DFT (LDA) run on TiSnTaSe6, isolated sheet finished: electronic density of states near the Fermi level (within about 0.2 eV) = 0.210 states/eV per atom
DFT-PBEsol run on SiGe (R3m, #160) finished: density = 3.930 g/cm^3, average nearest-neighbour interatomic distance = 2.383 angstrom, unit-cell edge length a = 3.921 angstrom, lattice constant c = 47.95 angstrom, mean distance between the silicon site and the 4 closest atoms = 2.389 angstrom
DFT-PBE run on 6H-SiC (P63mc), +0.5% uniaxial strain along [11-20] finished: calculated VBM–CBM gap = 1.97 eV [lab value: unstrained SiC (6H, P63mc): band gap 3.03 eV]
DFT-PBE run on InGaS3 (R-3) finished: atomic volume = 20.8 Å³ per atom
DFT (LDA) run on PbAg2ZrTe4 (Cmm2, #35) (remark: doubtful: it includes the strain energy of another functional's geometry) finished: ΔH_f = -0.25 eV/atom
PET-OMat-S (machine-learned potential) run on WMo2CrN4 (P3m1, #156) finished: atomic volume = 9.7 Å³ per atom
PET-OMat-S (machine-learned potential) run on chalcopyrite ZnSiAs2, (001) in-plane biaxial strain of -2% finished: strain energy = 6.409 meV per atom, direction-averaged in-plane stress σ_ip (positive for tension) = -2.368 GPa
PET-MAD-S 1.6+D3(BJ) (machine-learned potential) run on WSSe (P3m1, #156), +1.5% [11-20] uniaxial strain finished: atomic volume = 19.5 Å³ per atom